DFT results

At the Boltzmann equation in the hybrid HSE06 level, B20 RuGe shows an off-diagonal fraction κ_OD/κ_L at 300 K from phonon Boltzmann transport at the HSE06 level of 1.30 %, a κ_L,max/κ_L,min at 300 K (HSE06, BTE) of 1.00, a HSE06 Boltzmann-transport lattice thermal conductivity κ_l along the poorest-conducting direction at 300 K of 11.69 W m-1 K-1, an average phonon linewidth as a percentage of frequency at 300 K from a BTE calculation at the HSE06 level of 0.53 % and a HSE06 lattice thermal conductivity κ_lat at 300 K, averaged over x, y and z of 11.69 W m-1 K-1.
At the TASK level, LuTiTaO6 in P21/c shows a calculated E_g^dir − E_g (TASK) of 0.00 eV.
At the DD-RSH-CAM with spin-orbit coupling level, Ba2Hf7O16 in R-3, #148 shows a calculated smallest vertical gap relative to the band gap E_g, both from DD-RSH-CAM of 0.23 eV.
At the anisotropic Eliashberg theory in r2SCAN level, Ga2Se in P-3m1, #164 shows a superconducting transition temperature from anisotropic Eliashberg theory in r2SCAN, including any correction for spin-orbit coupling of 3.8 K.
At the r2SCAN, at 300 K with vibrations level, chalcopyrite CdSnP2 shows a r2SCAN volume at 300 K including vibrational effects of 25.69 Å³ per atom.
At the DD-r2SCANH with spin-orbit coupling level, CuBTeSe in Cc, #9 shows a calculated energy gap of 1.88 eV.
At the DFT-HSE06 level, stishovite (SiO2) shows a lattice thermal conductivity along the most conductive direction at 300 K from the Boltzmann transport equation with HSE06 of 125.69 W m-1 K-1.
According to DFT-r2SCAN, BaLaPb6 in P4/mmm, #123 has a V/N of 31.7 Å³ per atom.
According to DFT-r2SCAN, Na2Au3Ge in R-3m, #166 has a mass density of 10.01 g cm⁻³, a formation energy with respect to competing phases of 39 meV per atom, a cohesive energy E_c of 3.03 eV/atom and a total DOS at the Fermi energy of 0.25 per eV per atom.
At the DFT-PBEsol level, La3Hg13 in Amm2, #38 shows a mass density of 12.70 g cm⁻³, a formation energy with respect to competing phases of 21 meV per atom and a total DOS at the Fermi energy of 0.54 per eV per atom.
According to DFT-r2SCAN, the (210) surface of KCuMnSe3 in P21/m, #11 has a surface energy of 0.32 J/m².
According to DFT-r2SCAN, Sc2Rh3In in P-3m1, #164 has a shear modulus G of 73 GPa and a Young's modulus (Y) of 191 GPa.
According to DFT-r2SCAN, NaNi4As3 in P4/mmm, #123 has a mass density of 6.74 g cm⁻³, a formation energy with respect to competing phases of 40 meV per atom, a cohesive energy E_c of 3.86 eV/atom and a total DOS at the Fermi energy of 0.59 per eV per atom.
At the r2SCANh level, LiCaAlN2 in P21/c shows a static k value of 12.7.
At the DFT-r2SCAN level, K3Pt4Cd4 in I-43m, #217 shows a ΔH_f of -0.13 eV/atom.
According to DFT-r2SCAN, HfTi2N3 in Immm, #71 has a mass density of 8.51 g cm⁻³, a formation energy with respect to competing phases of 32 meV per atom, a cohesive energy E_c of 6.92 eV/atom and a total DOS at the Fermi energy of 0.40 per eV per atom.
According to r2SCAN+rVV10, the (1-11) surface of Sr6Nb2O11 in P1, #1 (remark: may be polar) has a surface energy of 1.29 J/m².
According to DFT-r2SCAN, MgAg2Hg in I-4m2, #119 has a mass density of 9.90 g cm⁻³, a formation energy with respect to competing phases of 4 meV per atom, a cohesive energy E_c of 2.10 eV/atom and a total DOS at the Fermi energy of 0.28 per eV per atom.
At the DFT-r2SCAN level, NaSc2S3 in P-3m1, #164 shows a minimum ħω_p over polarizations of 0.87 eV, a ratio of the two largest principal plasma energies (smaller/larger) of 1, a solar-weighted absorptance of a planar surface of 67 %, a visible light transmittance of a film 10 nm thick of 89 %, a quasi-static Q_LSPR (−ε_1/ε_2) at 633 nm of 0.00 and an optical reflectivity at a wavelength of 633 nm of 7 %.
At the r2SCAN+rVV10 level, the (101) surface of Pt2ZnGa in P4/mmm, #123 shows a surface energy of 1.60 J/m².
According to DFT-HSE06, Li4SrP2 in R-3m has a calculated direct gap E_g^dir of 2.47 eV and a calculated band-gap energy (incl. SOC) of 1.63 eV.
At the DFT-r2SCAN level, NaY(SeO3)2 in Pna21, #33 shows a mass density of 4.13 g cm⁻³, a formation energy with respect to competing phases of -11 meV per atom and a cohesive energy E_c of 4.64 eV/atom. As measured, it has a density of 4.132 g/cm³ (single crystal, calculated from X-ray cell, X-ray diffraction).
According to DFT-HSE06, Zn2ScSbO6 in R3, #146 has a ΔH_f of -2.05 eV/atom.
According to r2SCAN+rVV10, the (102) surface of AgCuAl2S4 in I-42m, #121 has a surface energy of 0.68 J/m².
According to DFT-r2SCAN, the (001) surface of YSbO4 in P-1, #2 has a surface energy of 1.17 J/m².
According to HSE06+D3, ZrSnTe4 in Cmc21, #36 (temperature: 300) (remark: k-mesh untested) has a lattice thermal conductivity along the most conductive direction at 300 K from the Boltzmann transport equation with HSE06 of 5.81 W m-1 K-1, a directionally averaged lattice thermal conductivity κ_L of the isotopically pure crystal at 300 K from the HSE06 phonon BTE of 3.21 W m-1 K-1, a BTE-calculated a-axis lattice thermal conductivity κ_L at T = 300 K at the HSE06 level of 5.81 W m-1 K-1, a BTE-calculated LTC along the b axis at 300 K using HSE06 of 1.37 W m-1 K-1 and a lattice part of the thermal conductivity parallel to c at 300 K (Boltzmann transport theory, HSE06 hybrid DFT) of 2.30 W m-1 K-1.
According to HSE06 with spin-orbit coupling, H3O2 in C2/c, #15 has a valley splitting Δ_v of the valence band edge at the HSE06 level of 0.000 meV, a Rashba contribution to the spin texture at the conduction band edge (HSE06) of 0.00 % and a Rashba contribution to the spin texture at the valence band edge (HSE06) of 0.00 %.
At the r2SCAN's bands fitted to HSE06's (with spin-orbit coupling) level, Cu2SiS3 in Cmc21, #36 shows an E_g used (HSE06+SOC) of 2.38 eV.
At the derived from AMSET without the carriers' screening of phonons (r2SCAN's bands fitted to HSE06's, with spin-orbit coupling), and from the phonons' Boltzmann equation (r2SCAN) level, CuZn3InS5 in P1, #1 shows a peak n-type ZT at 600 K with the lattice thermal conductivity scaled from 300 K of 0.046.
At the DFT-r2SCAN level, Mg3Hg2Se5 in Imm2, #44 shows a mass density of 5.26 g cm⁻³, a formation energy with respect to competing phases of 16 meV per atom and a cohesive energy E_c of 2.84 eV/atom.
At the DFT-r2SCAN level, Nb4GaC2 in Cmcm, #63 shows a line resistivity at 8 nm linewidth and 300 K (square cross-section, r2SCAN with any spin-orbit coupling correction) of 49.7 μΩ·cm, an electron transport relaxation time τ_tr at 300 K (Drude model, r2SCAN, incl. any SOC correction) of 10.2 fs, a phonon-limited resistivity at 77 K from the Ziman formula (r2SCAN, including any spin-orbit correction) of 5.20 μΩ·cm, a r²SCAN intraband plasma frequency with spin-orbit coupling correction, if any of 3.28 eV, a r2SCAN phonon-limited temperature coefficient of resistivity α at 300 K with any correction for spin-orbit coupling of 0.407 % per K and a resistivity anisotropy ρ_max/ρ_min (r2SCAN, with any spin-orbit correction) of 2.16.
At the rev-vdW-DF2 level, Ca2In2SeS4 in P-3m1 shows a ΔH_f of -1.28 eV/atom.